Computed values

| Crystal | Space group | Functional | Remark | Net moment [μB per atom] |
|---|---|---|---|---|
| Mn2Cu3Be3 | I4/mmm | r²SCAN | - | 0.0 |
| GdNiSi | Pnma | GGA-PBE | - | 0.0 |
| Ti2MoAl | Fm-3m | r²SCAN | - | 0.0 |
| BaPdSi3 | I4mm | r²SCAN | - | 0.0 |
| Cs2PbCdBr6 | Fm-3m | r²SCAN+rVV10 | - | 0.0 |
| LiBe(SO4)F | P21 | r²SCAN | - | 0.0 |
| BaMgCl4 | I41/a | r²SCAN+rVV10 | - | 0.0 |
| Be3As2 | P42/nmc | r²SCAN | - | 0.0 |
| NaErCl4 | P2/c | r²SCAN | 4f moments left out | 0.0 |
| U2As | Pnma | r²SCAN | - | 0.0 |
| Mg3Mn3Fe10As8 | P4mm | r²SCAN | - | 0.7 |
| Li3Ni7Zn2B6 | C222 | r²SCAN | - | 0.0 |
| KCaPS4 | P21/m | GGA-PBE | - | 0.0 |
| Mn3C4Sb | C2/m | r²SCAN+rVV10 | - | 0.4 |
| Fe4CrO8 | C2/m | r²SCAN+U | - | 0.2 |
| SrPb2TeO6 | Fm-3m | r²SCANh | - | 0.0 |
| Ta5W3 | P4/mmm | r²SCAN | - | 0.0 |
| ordered CsI0.8Br0.2 | P4/m | r²SCAN+rVV10 | - | 0.0 |
| nickel oxide (NiO) | P63/mmc | r²SCAN | - | 0.0 |
| LuMg3N3 | P63/mmc | r²SCAN | - | 0.0 |
| CrZrF6 | P-1 | r²SCAN+rVV10 | - | 0.0 |
| BaLaTiO4 | P4/nmm | r²SCAN | - | 0.0 |
| As | Pmma | r²SCAN | - | 0.0 |
| cementite-type Cr3C | - | r²SCAN | - | 0.0 |
| Lu3Ir2Ge3 | Cmcm | r²SCAN | - | 0.0 |
| Ti5MoSnB2 | Pm | GGA-PBE | - | 0.0 |
| CaIr2B2 | I4/mmm | GGA-PBE | - | 0.0 |
| U2Re2Os | R-3m | r²SCAN | - | 0.4 |
| palladium(II) fluoride (PdF2) | P-1 | r²SCAN | - | 0.0 |
| double perovskite BaNdMn2O6 | - | GGA-PBE | 4f moments left out | 0.0 |
| CsZnAuS2 | Cmme | r²SCAN+rVV10 | - | 0.0 |
| RhVCl6 | Fdd2 | GGA-PBE | - | 0.0 |